Computed values

| Crystal | Method | Remark | top of the proposed energy profile, referenced to the adsorbed reactant [eV] |
|---|---|---|---|
| the reaction Al(CH3CH(CH2)CH3)(Cp)* → Al(CH3CH(CH2)CH3)* + (Cp)* on Al-terminated NiAl(100) | rev-vdW-DF2 | this method missed its lab check; an adsorbate's ring lies on the surface, and has nearly left its metal; no saddle, as the path falls straight to the products | 0.25 |